DFT results

Compound	Case	Functional	Remark	Piezo coefficient d31 [pm/V]	Piezo coefficient d32 [pm/V]	Piezo coefficient d15 [pm/V]	Piezo coefficient d24 [pm/V]
polar o-Hf₀.₅Zr₀.₅O₂ with 12.5% of the cations replaced by Tm and 3.12% of the O sites left vacant as compensation	zero stress, single Hf₁₄Zr₁₄Tm₄O₆₂ SQS, single domain, axis 1 ∥ long axis, axis 3 ∥ P (fluorite reference)	HSE06 hybrid DFT	not checked against measurements	1.5	-2.9	3.2	8.8